Simulation summary

PBEsol on r2SCAN+rVV10 geometries gives a free-standing (101) film of 8 cation layers cut from tetragonal (P42/nmc) HfO2 (indexed on a 3.6 × 3.6 × 5.2 Å cell, in-plane lattice relaxed, with areas as cut, bare) (remark: not checked against measurements; the film left that phase as it relaxed, and what it became depends on the search) a surface excess energy per unit area relative to the parent crystal, averaged over both sides of 0.673 J/m2, a ΔE vs. bulk monoclinic (P21/c) of 252.2 meV per cation and a magnitude of the vacuum potential step across the slab of 0.00 eV. PBEsol on r2SCAN+rVV10 geometries predicts that a free-standing (111) film of 2 cation layers cut from polar orthorhombic (Pca21) ZrO2 (polar axis c, in-plane lattice relaxed, with areas as cut, bare, faces named by its polarization as cut) (remark: not checked against measurements; the film left that phase as it relaxed, and what it became depends on the search) has a surface excess energy per unit area relative to the parent crystal, averaged over both sides of 0.820 J/m2, a ΔE vs. bulk monoclinic (P21/c) of 638.0 meV per cation and a vacuum level on the side the polarization points toward minus that on the opposite side of -0.34 eV.